According to optB88-vdW, Si_Sb (site 2 of 2) in a sheet of GeSb₂Te₄ (GST-124) (dopant: Si, 25%) (remark: doubtful) has a work function of 4.70 eV.

According to GGA-PBE, Pt₂GeSi (100) in Pmn2₁ (slab thickness = 5.5 Å) has a D(E) averaged from about 0.2 eV below to about 0.2 eV above EF of 0.456 states/eV per atom.

At the DFT-LDA level, HfNbN₂ in P3m1 shows a D(E) averaged from about 0.4 eV below to about 0.4 eV above EF of 0.359 states/eV per atom.

According to DFT-LDA, a neutral As-on-Ga antisite (site 2 of 2) in Ga2Al3As5 in Cm (30-atom cell, from the pure elements) (remark: doubtful: it includes the strain energy of another functional's geometry) has a formation energy of 2.02 eV.

According to r2SCAN meta-GGA, Bi_Sb in Hf₆NiSb₂ in P-62m (dopant: Bi, 16.7%) has a D(E) averaged from about 0.4 eV below to about 0.4 eV above EF of 0.562 states/eV per atom.

At the GGA-PBEsol level, Al (aluminium) shows an incompressibility of 82 GPa. In the lab, it shows a bulk modulus of 70 GPa.

At the rVV10 level, rutile titanium(IV) oxide (110) in P4₂/mnm (slab thickness = 12.9 Å) shows an E_vac − E_CBM of 5.41 eV. In experiments on TiO2 (rutile, P42/mnm), the electron affinity is 4 eV.

According to DFT-LDA, Bi_Te in Zn₂SeTe in P-4m2 (1 out of 8) has a calculated largest Eg near the Fermi energy of 0.396 eV and a calculated energy gap between occupied and unoccupied states of 0.000 eV. In experiments on undoped ZnSe0.5Te0.5 (alloy, F-43m), the band gap is 2.12 eV.

At the DFT-LDA level, the (010) surface of GeSe2 in Fdd2 (15.5 Å film) shows a surface energy per unit area of 0.36 J m-2.

According to GGA-PBE, CoNiAs₂ (001) in Pnnm (slab thickness = 3.6 Å) has a D(E) averaged from about 0.4 eV below to about 0.4 eV above EF of 0.617 states/eV per atom.

At the GGA-PBE level, neutral Va_As (next to 1 Al and 3 Ga) in Ga₂Al₂PAs₃ in P3m1 (32 atoms per supercell) (remark: doubtful: the moment doesn't fit the electron count, so bands are partly filled on this k-mesh) shows a net spin magnetization integrated over the cell of 0.558 μ_B and a largest atomic spin magnetic moment of 0.052 μ_B.

At the GGA-PBE level, neutral Nᵢ in HfZr₂N₃ in P-3m1 (supercell size: 24 atoms, reference: pure elements) (remark: doubtful: it includes the strain energy of another functional's geometry) shows a formation energy of 3.34 eV.